Relaxed structures from a DFT study of interstitial Si near the interface of SiO2 on Si3N4

They can include metastable forms and reference structures, such as a clean host or a free molecule. Learned potentials proposed many of the starting structures, and made any amorphous part.

A periodic cell (H11N81O75Si98, charge +4), relaxed in r2SCAN:
265
Lattice="11.3 0 0 0 11.3 0 0.0291 0.0511 25.4063" pbc="T T T"
O 6.318 10.235 0.107
N 1.873 6.448 0.237
Si 7.068 8.829 0.23
Si 5.27 7.291 0.32
O 8.592 9.11 0.275
Si 3.225 9.746 0.307
O 10.704 10.658 0.325
O 9.059 5.864 0.367
N 10.77 7.874 0.424
Si 9.645 2.21 0.648
O 5.043 5.792 0.692
O 11.082 2.91 0.944
N 4.207 8.419 0.935
N 1.717 9.242 0.879
Si 1.137 1.954 1.046
Si 6.206 4.663 0.988
N 3.791 11.159 1.097
Si 3.504 3.832 1.188
N 8.315 3.064 1.255
Si 5.512 10.977 1.263
Si 10.064 6.618 1.377
O 2.56 2.551 1.497
N 6.288 1.073 1.602
N 5.105 3.47 1.635
N 6.527 7.893 1.722
N 9.285 0.833 1.835
Si 1.616 6.129 1.887
Si 10.682 11.133 1.904
N 11.276 5.535 1.967
Si 7.8 1.574 2.071
N 0.709 0.896 2.29
N 2.793 4.952 2.271
N 7.126 5.244 2.366
Si 5.029 8.553 2.497
Si 1.348 9.188 2.564
Si 5.538 2.182 2.705
Si 8.077 3.872 2.748
N 5.286 10.164 2.834
Si 7.404 6.856 2.894
N 9.143 7.089 2.877
H 10.304 9.043 2.915
N 11.022 9.758 2.863
Si 3.772 11.078 2.886
N 1.56 7.536 3.036
N 7.103 2.561 3.399
Si 11.034 4.643 3.407
H 3.537 7.132 3.517
N 2.428 10.191 3.506
N 4.304 1.319 3.614
N 0.934 3.461 3.718
N 9.521 3.897 3.686
N 4.423 7.562 3.745
Si 0.735 1.74 3.85
Si 2.454 4.265 3.795
H 9.714 1.677 3.9
N 10.478 1.373 4.479
Si 9.694 6.755 4.52
N 11.192 6.027 4.615
N 6.847 7.261 4.554
N 2.465 5.688 4.692
Si 1.381 6.929 4.684
N 1.976 1.165 4.925
N 3.468 3.544 4.983
Si 3.544 1.884 5.106
Si 1.912 10.736 5.08
H 7.411 2.45 5.177
N 8.541 5.546 5.221
Si 5.253 7.164 5.179
Si 9.073 3.941 5.389
N 0.339 10.423 5.645
Si 10.285 0.323 5.746
N 9.261 7.82 5.817
N 8.062 2.699 5.937
Si 3.308 4.992 5.945
Si 7.82 6.852 5.95
N 4.872 5.669 6.044
N 1.877 7.717 6.182
N 3.092 10.163 6.23
H 10.943 4.932 6.279
N 8.921 10.712 6.261
H 5.568 10.648 6.44
N 10.249 4.25 6.584
N 5.083 8.252 6.566
N 4.207 1.544 6.677
Si 3.356 8.55 6.778
Si 9.303 9.116 6.883
Si 4.299 11.145 6.975
N 10.753 0.884 7.264
N 2.265 5.194 7.343
Si 0.38 10.663 7.346
N 7.018 6.568 7.41
Si 7.46 2.505 7.529
Si 5.805 5.278 7.46
N 6.065 3.558 7.64
Si 1.819 6.823 7.715
N 7.713 9.182 7.742
Si 7.986 10.921 7.744
N 6.807 0.887 7.923
Si 6.362 8.148 7.897
N 10.758 9.331 7.928
N 1.635 0.24 8.13
Si 4.672 2.567 8.082
Si 10.219 3.842 8.233
N 0.553 3.202 8.253
N 3.174 7.715 8.316
Si 0.524 1.516 8.382
N 8.916 2.755 8.481
Si 1.961 4.107 8.618
N 4.219 10.863 8.699
N 3.249 3.107 8.857
N 4.904 5.565 8.863
N 0.573 6.989 8.903
N 8.889 11.214 9.185
Si 5.662 0.395 9.251
Si 0.224 8.638 9.282
Si 2.599 11.006 9.425
N 10.181 4.932 9.533
Si 4.305 7.039 9.464
N 5.625 8.169 9.48
Si 9.382 1.529 9.596
H 5.249 4.995 9.629
N 5.09 1.889 9.7
N 1.689 9.572 9.835
N 11.081 1.33 9.936
N 1.685 4.864 10.138
H 9.335 4.91 10.088
Si 0.223 5.786 10.171
N 6.478 10.668 10.292
Si 3.565 2.333 10.415
N 2.396 1.039 10.646
Si 8.054 11.211 10.692
N 10.883 8.734 10.867
Si 5.869 9.168 10.867
N 8.42 1.623 10.981
N 3.851 6.522 11.044
H 8.761 7.111 10.983
Si 2.906 5.047 11.345
Si 0.641 0.918 11.365
Si 1.156 9.251 11.449
N 3.663 3.515 11.694
Si 9.923 7.591 11.741
N 11.119 6.295 11.79
O 7.052 8.783 11.936
N 4.462 9.201 11.924
N 0.965 10.73 12.239
N 8.716 10.801 12.237
Si 3.733 7.676 12.329
N 2.001 8.024 12.33
Si 9.072 1.223 12.503
N 10.783 1.65 12.569
O 2.174 5.43 12.749
O 5.581 4.808 12.936
Si 1.112 6.64 12.879
Si 7.445 9.982 13.015
N 6.096 11.104 13.035
Si 4.521 3.59 13.251
N 9.577 8.188 13.305
Si 4.616 10.297 13.317
H 10.132 9.016 13.502
O 3.312 11.257 13.464
O 5.394 2.295 13.601
O 8.027 1.685 13.674
Si 1.76 10.858 13.746
N 4.54 7.077 13.818
O 7.377 6.814 13.911
Si 6.494 1.194 13.97
Si 5.949 6.006 13.957
Si 0.107 1.954 14.119
O 1.159 3.169 14.165
O 0.829 6.937 14.46
Si 8.383 7.968 14.525
O 1.719 9.468 14.534
O 0.931 0.626 14.591
O 3.577 3.858 14.58
N 7.562 9.481 14.656
N 4.821 9.581 14.907
O 10.222 2.22 15.158
Si 4.455 7.971 15.288
Si 2.224 3.409 15.379
O 6.139 5.213 15.368
Si 1.443 8.133 15.357
O 6.369 0.567 15.479
Si 6.283 10.227 15.634
O 9.102 7.762 15.946
O 2.942 7.732 16.004
O 2.447 2.001 16.182
O 1.503 4.45 16.449
O 5.481 7.391 16.433
O 0.536 8.515 16.617
Si 10.186 2.066 16.763
Si 6.298 5.982 16.779
O 10.571 5.903 16.928
O 8.741 1.509 17.142
O 0.086 1.118 17.241
O 6.175 9.931 17.227
Si 1.69 1.057 17.291
Si 9.295 6.84 17.258
O 1.906 10.731 17.253
Si 0.2 4.689 17.443
O 7.804 6.16 17.358
O 10.463 3.466 17.488
O 5.482 5.117 17.841
Si 1.047 9.491 17.824
Si 3.072 7.274 18.183
Si 7.963 1.744 18.531
O 7.311 3.226 18.538
O 4.693 2.806 18.616
O 2.139 8.501 18.61
Si 5.818 10.741 18.596
O 4.346 0.108 18.652
O 6.797 0.685 18.706
O 2.274 1.622 18.683
O 9.684 7.577 18.656
O 11.065 9.812 18.729
Si 5.87 3.894 18.826
O 0.702 4.961 18.958
Si 3.817 1.558 19.167
Si 9.984 8.895 19.557
O 9.005 1.434 19.717
O 8.54 9.566 19.8
O 5.991 9.78 19.899
O 5.979 4.611 20.271
Si 0.774 4.753 20.567
O 3.823 1.733 20.767
O 3.832 6.188 20.761
Si 7.311 9.768 20.846
O 1.981 3.713 20.881
O 10.642 8.771 21.046
Si 8.866 0.921 21.245
O 10.661 4.28 21.246
O 1.219 6.22 21.152
Si 5.029 5.253 21.388
O 7.582 11.235 21.524
O 10.172 0.043 21.605
Si 3.194 2.932 21.641
Si 2.637 6.74 21.725
O 2.818 8.353 21.82
O 7.182 8.575 21.959
O 8.806 2.328 22.058
O 4.325 3.993 22.115
Si 10.835 9.983 22.134
Si 10.001 3.36 22.438
O 5.846 6.241 22.366
O 1.12 10.335 22.356
O 2.59 2.236 22.943
O 11.181 2.364 22.915
Si 6.9 7.312 22.94
Si 2.171 9.284 22.976
O 2.879 6.123 23.209
O 8.252 6.495 23.31
O 10.105 9.499 23.515
Si 1.241 2.595 23.714
O 9.414 4.234 23.688
O 1.205 8.263 23.795
O 1.152 4.218 24.057
O 3.248 9.841 24.075
Si 8.447 5.304 24.406
Si 2.297 5.3 24.457
N 6.342 7.843 24.501
H 9.53 1.737 24.704
O 1.308 1.524 24.934
O 7.011 4.717 24.948
O 3.425 4.304 25.054
Si 10.111 9.352 25.113
Si 1.125 7.973 25.362

A periodic cell (H11N81O75Si98, charge +2), relaxed in r2SCAN:
265
Lattice="11.3 0 0 0 11.3 0 0.0291 0.0511 25.4063" pbc="T T T"
O 6.285 10.124 0.127
N 1.782 6.453 0.227
Si 6.864 8.609 0.223
O 8.99 5.862 0.339
N 10.711 7.822 0.305
Si 3.236 9.715 0.35
O 10.472 10.587 0.324
Si 9.63 2.232 0.693
O 4.963 5.906 0.808
N 4.165 8.335 0.824
N 1.64 9.254 0.753
O 11.097 2.916 0.896
Si 1.152 1.969 1.05
Si 6.098 4.785 1.113
N 3.776 11.133 1.099
N 8.309 3.096 1.281
Si 3.48 3.786 1.302
Si 5.519 10.905 1.289
Si 9.999 6.574 1.377
N 6.263 1.038 1.609
O 2.561 2.497 1.639
N 5.077 3.499 1.746
N 9.247 0.857 1.832
N 6.641 7.956 1.803
N 11.211 5.489 1.939
Si 1.524 6.12 1.896
Si 10.597 11.126 1.905
Si 7.768 1.598 2.074
N 0.668 0.853 2.213
N 2.694 4.943 2.264
N 7.11 5.28 2.424
Si 5.047 8.4 2.38
Si 1.29 9.174 2.53
Si 5.518 2.144 2.741
Si 8.042 3.892 2.798
N 10.97 9.727 2.805
N 5.217 10.04 2.796
Si 7.406 6.921 2.945
N 9.167 7.111 2.851
H 10.256 9.016 2.93
Si 3.767 11.005 2.901
N 1.492 7.528 2.99
N 7.078 2.548 3.405
Si 10.989 4.613 3.424
H 3.656 6.843 3.456
N 2.371 10.16 3.466
N 4.314 1.244 3.637
N 0.885 3.42 3.702
N 9.502 3.849 3.715
N 4.416 7.47 3.675
Si 0.706 1.692 3.827
Si 2.39 4.238 3.811
H 9.725 1.888 4.099
N 10.457 1.273 4.421
Si 9.679 6.733 4.514
N 11.184 6.006 4.582
N 6.84 7.393 4.558
N 2.446 5.672 4.674
Si 1.369 6.92 4.679
N 1.963 1.129 4.874
N 3.438 3.521 4.953
Si 3.522 1.859 5.105
N 8.457 5.572 5.074
Si 1.887 10.702 5.076
H 7.42 2.474 5.2
Si 5.26 7.205 5.153
Si 9.041 4.036 5.446
N 0.322 10.407 5.645
Si 10.278 0.314 5.77
N 9.289 7.792 5.82
N 8.075 2.727 5.947
Si 3.318 4.99 5.929
Si 7.806 6.858 5.905
N 4.881 5.661 5.996
N 1.868 7.703 6.162
N 3.086 10.147 6.199
N 8.919 10.688 6.26
H 10.873 5.016 6.362
H 5.559 10.686 6.397
N 5.079 8.278 6.535
N 10.186 4.325 6.636
N 4.174 1.543 6.675
Si 3.368 8.527 6.768
Si 9.309 9.093 6.884
Si 4.289 11.138 6.955
N 10.751 0.865 7.288
N 2.28 5.176 7.333
Si 5.802 5.274 7.421
N 7.018 6.557 7.375
Si 0.37 10.65 7.359
Si 7.478 2.497 7.541
N 6.07 3.55 7.636
Si 1.827 6.802 7.71
N 7.713 9.162 7.737
Si 7.989 10.904 7.743
Si 6.344 8.14 7.845
N 6.805 0.878 7.904
N 10.775 9.298 7.934
N 1.643 0.215 8.133
Si 4.682 2.561 8.083
N 0.596 3.169 8.247
Si 10.262 3.808 8.229
N 3.166 7.701 8.293
Si 0.542 1.506 8.396
N 8.939 2.726 8.485
Si 1.965 4.077 8.61
N 4.225 10.85 8.682
N 4.905 5.56 8.832
N 3.274 3.105 8.872
N 0.587 6.965 8.917
Si 5.671 0.382 9.227
N 8.892 11.184 9.179
Si 0.252 8.62 9.29
Si 4.296 7.034 9.423
Si 2.605 10.978 9.428
N 5.622 8.159 9.451
Si 9.412 1.486 9.581
N 10.224 4.87 9.573
H 5.276 5.003 9.595
N 5.103 1.87 9.703
N 1.707 9.559 9.868
N 11.095 1.294 9.961
N 1.711 4.847 10.142
H 9.369 4.85 10.111
Si 0.247 5.754 10.185
N 6.481 10.662 10.289
Si 3.573 2.313 10.411
N 2.42 1.009 10.664
Si 8.065 11.201 10.668
Si 5.876 9.154 10.831
N 10.903 8.708 10.876
N 8.439 1.607 10.97
N 3.853 6.522 11.019
H 8.791 7.071 11.023
Si 2.921 5.044 11.335
Si 0.652 0.898 11.368
Si 1.167 9.243 11.464
N 3.666 3.5 11.707
Si 9.971 7.562 11.747
N 11.166 6.273 11.82
O 7.047 8.768 11.93
N 4.472 9.2 11.898
N 8.715 10.792 12.233
Si 3.76 7.666 12.304
N 0.925 10.711 12.275
N 2.032 8.048 12.417
Si 9.078 1.214 12.486
N 10.784 1.653 12.602
O 2.227 5.44 12.766
O 5.618 4.762 12.926
Si 1.143 6.636 12.921
Si 7.441 9.977 12.989
N 6.087 11.101 13.032
Si 4.519 3.577 13.249
N 9.632 8.188 13.308
Si 4.61 10.272 13.298
H 10.176 9.029 13.478
O 3.253 11.134 13.525
O 5.376 2.275 13.63
O 8.031 1.688 13.665
N 4.664 7.076 13.745
Si 1.683 10.792 13.793
Si 6.02 5.988 13.901
O 7.47 6.778 13.901
Si 6.501 1.189 13.954
Si 0.102 1.963 14.142
O 1.112 3.219 14.266
O 0.823 6.893 14.513
Si 8.428 7.977 14.499
O 0.963 0.665 14.614
O 3.579 3.83 14.607
N 7.59 9.476 14.64
O 1.433 9.48 14.687
N 4.861 9.575 14.887
O 10.232 2.188 15.229
Si 4.523 7.949 15.228
O 6.206 5.188 15.32
Si 2.234 3.411 15.43
Si 1.517 8.053 15.42
O 6.408 0.568 15.473
Si 6.301 10.226 15.598
O 3.04 7.688 15.803
O 9.137 7.791 15.955
O 2.427 1.986 16.236
O 5.608 7.418 16.35
O 1.567 4.45 16.564
Si 6.323 5.993 16.707
Si 10.246 2.01 16.821
O 10.509 5.781 16.818
O 0.849 8.267 16.895
Si 9.307 6.781 17.187
O 6.189 9.979 17.214
O 0.088 0.966 17.273
Si 1.701 0.968 17.293
O 8.771 1.571 17.251
O 2.015 10.653 17.313
O 7.822 6.137 17.351
Si 0.214 4.694 17.461
O 10.633 3.361 17.599
O 5.483 5.133 17.756
Si 1.358 9.344 17.992
O 4.711 2.732 18.335
Si 7.964 1.803 18.614
O 9.766 7.483 18.63
Si 5.878 10.733 18.606
O 2.282 1.534 18.702
O 7.264 3.261 18.668
Si 5.771 3.895 18.73
O 6.865 0.67 18.77
O 4.42 0.104 18.858
O 11.293 9.664 18.869
O 0.429 5.157 19.027
O 2.443 8.668 19.031
Si 3.841 1.607 19.112
Si 10.13 8.766 19.506
O 8.99 1.52 19.834
O 6.167 9.674 19.823
O 8.784 9.437 19.997
O 5.59 4.581 20.182
O 3.85 6.718 20.285
Si 2.847 7.971 20.427
O 3.854 2.155 20.635
Si 0.314 4.643 20.558
O 1.589 3.689 20.759
Si 7.401 9.667 20.86
O 10.231 3.99 21.11
Si 4.746 5.591 21.099
O 10.95 8.587 21.169
Si 8.87 0.852 21.288
Si 2.974 3.212 21.466
O 0.358 5.995 21.533
O 7.631 11.135 21.52
O 10.242 11.271 21.505
Si 0.917 7.461 21.633
O 3.374 9.042 21.577
O 3.729 4.596 21.881
O 7.254 8.536 21.986
O 5.739 6.392 22.058
Si 10.959 10.061 22.21
O 8.787 2.074 22.323
O 1.231 10.416 22.369
Si 9.85 3.275 22.542
O 2.588 2.392 22.78
Si 2.441 9.439 22.832
Si 6.779 7.279 22.907
O 11.216 2.581 23.032
O 8.077 6.385 23.282
O 1.394 8.058 23.252
O 10.261 9.454 23.496
Si 1.351 2.842 23.692
O 9.247 4.198 23.718
O 1.422 4.522 23.779
O 3.676 6.505 23.976
O 3.28 9.838 24.102
N 6.09 7.747 24.395
Si 8.284 5.271 24.459
Si 2.567 5.411 24.535
H 9.521 1.757 24.747
O 1.493 1.769 24.897
O 6.86 4.728 25.033
O 3.405 4.177 25.144
Si 4.684 7.134 25.145
Si 9.946 9.277 25.094
O 8.424 8.874 25.232
Si 1.062 7.954 25.316

A periodic cell (H11N81O75Si98), relaxed in r2SCAN:
265
Lattice="11.3 0 0 0 11.3 0 0.0291 0.0511 25.4063" pbc="T T T"
Si 6.88 8.6 0.248
O 6.33 10.131 0.167
O 9.034 5.868 0.348
N 1.815 6.496 0.321
N 10.766 7.877 0.39
Si 3.274 9.764 0.369
O 10.498 10.6 0.454
Si 9.664 2.222 0.746
O 4.967 5.926 0.839
N 4.204 8.366 0.847
N 1.71 9.31 0.886
O 11.116 2.927 0.97
Si 1.181 1.99 1.108
Si 6.1 4.809 1.133
N 3.828 11.168 1.157
N 8.331 3.09 1.301
Si 3.485 3.822 1.338
Si 5.559 10.907 1.326
Si 10.039 6.62 1.375
N 6.298 1.043 1.654
O 2.579 2.53 1.72
N 5.087 3.514 1.766
N 6.643 7.953 1.835
N 9.284 0.881 1.934
Si 1.545 6.151 1.942
N 11.23 5.516 1.981
Si 10.636 11.136 2
Si 7.796 1.608 2.121
N 0.702 0.881 2.285
N 2.72 4.971 2.324
N 7.123 5.291 2.443
Si 5.058 8.408 2.395
Si 1.344 9.206 2.586
Si 5.537 2.163 2.755
Si 8.058 3.908 2.796
N 5.255 10.041 2.842
N 9.179 7.117 2.875
N 11.023 9.756 2.924
Si 3.811 11.016 2.936
Si 7.424 6.932 2.954
H 10.319 9.026 2.978
N 1.511 7.551 3.055
N 7.09 2.578 3.43
Si 11.002 4.635 3.44
H 3.656 6.86 3.473
N 2.421 10.188 3.535
N 4.348 1.26 3.677
N 9.513 3.867 3.722
N 4.419 7.48 3.697
N 0.897 3.449 3.757
Si 2.404 4.259 3.845
Si 0.731 1.725 3.872
H 9.744 1.897 4.096
N 10.48 1.323 4.474
Si 9.686 6.741 4.521
N 11.189 6.018 4.623
N 6.851 7.397 4.579
N 2.448 5.686 4.723
Si 1.373 6.935 4.701
N 1.982 1.164 4.931
N 3.463 3.539 4.982
Si 3.549 1.878 5.122
N 8.469 5.576 5.106
Si 1.909 10.735 5.105
H 7.418 2.491 5.188
Si 5.269 7.215 5.158
Si 9.047 4.034 5.435
N 0.338 10.441 5.665
Si 10.284 0.332 5.785
N 9.291 7.802 5.832
N 8.072 2.732 5.945
Si 3.339 5 5.948
Si 7.815 6.863 5.917
N 4.899 5.674 6.016
N 1.871 7.723 6.184
N 3.089 10.162 6.244
H 10.9 4.981 6.326
N 8.92 10.704 6.264
H 5.569 10.69 6.407
N 5.085 8.288 6.544
N 10.213 4.291 6.61
N 4.198 1.553 6.695
Si 3.373 8.538 6.777
Si 9.308 9.106 6.879
Si 4.302 11.148 6.968
N 10.738 0.868 7.318
N 2.298 5.182 7.349
Si 5.821 5.283 7.429
N 7.031 6.568 7.394
Si 0.373 10.666 7.366
Si 7.479 2.503 7.532
N 6.079 3.558 7.646
Si 1.84 6.806 7.705
N 7.711 9.176 7.741
Si 7.989 10.912 7.747
Si 6.345 8.149 7.843
N 6.808 0.89 7.911
N 10.776 9.31 7.92
N 1.645 0.232 8.138
Si 4.686 2.576 8.09
N 0.598 3.169 8.242
Si 10.265 3.801 8.203
N 3.175 7.699 8.299
Si 0.542 1.512 8.404
N 8.938 2.73 8.477
Si 1.961 4.078 8.603
N 4.232 10.865 8.694
N 4.922 5.554 8.84
N 3.267 3.105 8.87
N 0.589 6.967 8.894
Si 5.67 0.407 9.229
Si 0.272 8.626 9.25
N 8.891 11.187 9.185
Si 4.296 7.024 9.418
N 5.616 8.16 9.444
Si 2.609 10.983 9.423
N 10.213 4.875 9.533
Si 9.411 1.492 9.572
H 5.283 4.997 9.607
N 5.099 1.89 9.715
N 1.722 9.558 9.844
N 11.091 1.307 9.965
N 1.685 4.84 10.129
H 9.348 4.878 10.052
Si 0.233 5.755 10.148
N 6.471 10.681 10.279
Si 3.549 2.304 10.402
N 2.411 0.998 10.661
Si 8.053 11.219 10.666
H 8.812 7.088 10.803
N 10.905 8.737 10.813
Si 5.852 9.172 10.805
N 8.431 1.627 10.957
N 3.823 6.501 10.998
Si 2.881 5.031 11.33
Si 0.638 0.898 11.37
Si 1.155 9.25 11.432
Si 9.944 7.575 11.605
N 3.576 3.462 11.707
N 11.127 6.288 11.763
O 7.041 8.801 11.874
N 4.45 9.19 11.871
N 8.69 10.825 12.237
Si 3.723 7.658 12.265
N 0.914 10.707 12.26
N 2.001 8.042 12.371
Si 9.05 1.241 12.483
N 10.766 1.649 12.598
O 2.164 5.438 12.744
O 5.523 4.694 12.809
Si 1.091 6.647 12.886
Si 7.419 9.983 12.966
N 6.057 11.089 13.01
N 9.52 8.221 13.106
Si 4.447 3.527 13.234
H 10.041 9.062 13.324
Si 4.595 10.241 13.287
O 7.369 6.715 13.51
O 3.249 11.117 13.506
O 7.972 1.715 13.636
O 5.313 2.24 13.656
Si 5.956 5.939 13.734
N 4.613 7.037 13.675
Si 1.681 10.774 13.78
Si 6.464 1.165 13.95
Si 0.075 1.931 14.148
Si 8.304 7.856 14.226
O 1.037 3.219 14.305
O 0.754 6.912 14.466
O 0.983 0.661 14.59
O 3.521 3.827 14.58
N 7.545 9.377 14.584
O 1.439 9.453 14.648
N 4.841 9.515 14.859
O 6.241 5.162 15.14
O 10.167 2.05 15.199
Si 4.5 7.88 15.179
O 6.417 0.493 15.447
Si 2.192 3.416 15.441
Si 1.497 8.031 15.401
O 9.039 7.322 15.512
Si 6.284 10.149 15.593
O 3.016 7.602 15.721
O 2.417 2.006 16.243
O 5.587 7.312 16.274
O 1.558 4.47 16.555
Si 6.293 5.863 16.586
Si 10.21 1.975 16.806
O 10.539 5.829 16.866
O 0.892 8.258 16.879
Si 9.195 6.7 16.957
O 7.777 5.951 17.239
O 6.158 9.925 17.2
O 2.009 10.668 17.195
O 0.099 1.011 17.293
Si 1.711 0.966 17.299
O 8.747 1.551 17.265
O 10.551 3.39 17.457
Si 0.192 4.682 17.45
O 5.441 4.925 17.547
O 9.375 7.875 18.018
Si 1.383 9.379 17.97
O 4.721 2.638 18.39
Si 5.93 10.65 18.641
O 6.891 0.614 18.747
O 2.321 1.454 18.716
Si 7.971 1.767 18.657
O 7.246 3.218 18.727
Si 5.748 3.852 18.706
O 11.286 9.671 18.77
O 2.576 8.822 18.949
O 0.427 5.015 19.017
O 4.473 11.318 18.954
Si 3.866 1.514 19.184
Si 10.18 8.527 19.251
O 9.024 1.501 19.846
O 6.335 9.577 19.79
O 5.536 4.715 20.049
O 8.974 9.223 20.099
O 3.758 6.776 20.293
Si 2.636 7.973 20.36
Si 0.308 4.605 20.59
O 3.841 2.103 20.688
Si 0.385 7.488 20.681
O 1.588 3.649 20.801
Si 7.578 9.558 20.843
O 10.241 3.911 21.144
Si 4.692 5.666 21.05
Si 8.982 0.797 21.303
O 0.304 6.02 21.391
Si 2.986 3.208 21.495
O 7.758 11.051 21.468
O 10.378 11.319 21.543
O 11.264 8.739 21.639
O 3.017 8.924 21.666
O 3.767 4.589 21.838
O 5.718 6.406 22.036
O 7.279 8.508 22.02
O 8.812 2.018 22.349
Si 11.057 10.141 22.394
Si 9.86 3.227 22.584
O 1.259 10.642 22.771
O 2.63 2.449 22.852
Si 6.774 7.258 22.909
Si 2.342 9.459 23.04
O 11.236 2.583 23.114
O 8.054 6.334 23.287
O 10.11 9.699 23.615
Si 1.375 2.883 23.745
O 9.234 4.151 23.755
O 1.408 4.563 23.824
O 1.47 8.281 23.79
O 3.688 6.509 24.009
O 3.425 9.929 24.145
N 6.113 7.736 24.418
Si 8.305 5.261 24.481
Si 2.535 5.474 24.584
H 9.574 1.711 24.815
O 1.536 1.821 24.963
O 6.881 4.73 25.077
O 3.371 4.216 25.192
Si 4.687 7.155 25.16
Si 9.964 9.311 25.166
Si 1.136 8.041 25.356
O 8.462 8.834 25.382
